Simulation summary

Ta4Mo (No. 87), (100) surface plane, slab thickness = 18.2 Å | OFR2 | E_vac − E_F 4.0 eV